Computed values

According to DFT-r2SCAN, Be2CaAsP (P2/m) has a magnetization M of 0.0 μB per atom. According to DFT-r2SCAN, Li2CoSnS4 (Pc) has a crystallographic density D_x of 3.13 g/cm3, an energy relative to competing phases of -2 meV per atom and a cohesive energy of the solid of 3.79 eV/atom. When it is measured, the density is 3.139 g/cm³ (monoclinic, calculated from X-ray cell). At the DFT-r2SCAN level, Mg2VO3 (Cm) shows a volume per atom of 10 A^3/atom. According to r2SCAN+rVV10, PbHgBa (P63/mmc) has a heat of formation of -0.6 eV/atom.